Task: estimate the TASK result for C on Si's site near the interface of SiO2 on 4H-SiC(11-20) (2.1 Å into the amorphous SiO2 from interface 2, at a site bonded to 4 O) (remark: one site in one model; includes a wider rearrangement of the stack; involves a charge that breaks a bond of the interface's own; the same calculation in HSE06 missed its lab check).
Answer: Hubbard U of the defect level, U_eff, with q = 0 as the middle charge state -0.90 eV